LuAuS₂ in No. 194 by DFT (r2SCAN) -> lattice thermal conductivity along a at 300 K by the Boltzmann equation in r2SCAN 5.15 W/(m K), lattice thermal conductivity along b at 300 K by the Boltzmann equation in r2SCAN 5.15 W/(m K), lattice thermal conductivity along c at 300 K by the Boltzmann equation in r2SCAN 8.65 W/(m K), free path beyond which half of the heat is carried at 300 K by the Boltzmann equation in r2SCAN 54.3 nm, mean lattice thermal conductivity with one isotope of each element at 300 K by the Boltzmann equation in r2SCAN 6.35 W/(m K), share of the heat-carrying phonons' scattering that is by four-phonon collisions at 300 K by the Boltzmann equation in r2SCAN 14.5 %
Ag₂In₂TeS₃ in No. 5 by DFT (r2SCAN) -> lattice thermal conductivity along a at 300 K by the Boltzmann equation in r2SCAN 0.91 W/(m K), lattice thermal conductivity along b at 300 K by the Boltzmann equation in r2SCAN 0.67 W/(m K), lattice thermal conductivity along c at 300 K by the Boltzmann equation in r2SCAN 0.88 W/(m K), free path beyond which half of the heat is carried at 300 K by the Boltzmann equation in r2SCAN 26.4 nm, mean lattice thermal conductivity with one isotope of each element at 300 K by the Boltzmann equation in r2SCAN 0.79 W/(m K), share of the heat-carrying phonons' scattering that is by four-phonon collisions at 300 K by the Boltzmann equation in r2SCAN 28.8 %